Compound; Symmetry; System; Method; Remark; Result
Rh₂CuAl₈; C2/m; V_{Rh} (q = 0) defect, cell size N_atoms = 33; r2SCAN meta-GGA; -; "mean outward relaxation of the nearest neighbours around the defect 0.092 angstrom; largest displacement magnitude among host-lattice atoms 0.410 angstrom"
HfW3N2; P4mm; Bi substituting for W (site 3 of 3), 4.17% Bi; r2SCAN+SOC; -; DOS near E_F (about ±0.4 eV) 0.283 states/eV per atom
TaW₂Mo₃C₃; Cm; V_{Mo} (q = 0) defect (site 2 of 3), 27 atoms per supercell, pure elements as reference; OFR2; doubtful: it includes the strain energy of another functional's geometry; E_form 2.41 eV
Hf₂Ti₂Al₃; Cmmm; Al_{Ti} (q = 0) defect, 28 atoms per supercell, pure elements as reference; r2SCAN meta-GGA; -; E_form 0.71 eV